Simulation summary

Compound	Theory	r(Cl–H) for the bond formed in the second product [angstrom]	Mayer's bond order for the new chlorine-hydrogen bond in the second-listed product	Cl Hirshfeld charge (product 2) [e]
abstraction reaction SiH(CH3)3 + Cl → Si(CH3)3 + HCl in the gas phase	ωB97X-D3(BJ)	1.28	0.99	-0.13